TiNb2Mo [Fm-3m], (110) surface, 6.8 Å film | r2SCAN+SOC | computed bandgap 0.00 eV
CsRb2CrF6 [Fm-3m, No. 225] | r2SCAN+rVV10 | computed bandgap 3.80 eV